DFT results

| formula | symmetry | system | method | remark | zero-phonon line for electron capture in charge state -1 [eV] | relaxation energy for electron capture in charge state -1 [eV] | average vibrational quantum for electron capture by a centre of charge -1 [meV] | lower bound on the Huang–Rhys factor S for electron capture in charge state -1 | classical barrier height E_b for radiationless electron capture at defect charge -1 [eV] | luminescence band maximum for radiative capture of an electron by the defect with charge -1 [eV] |
|---|---|---|---|---|---|---|---|---|---|---|
| wolframite-type ScTaO4 | P2/c | Sc on Ta's site | r2SCAN with HSE06 band edges | further charges may be stable | 4.28 | 1.17 | 58 | 20.3 | 2.06 | 3.11 |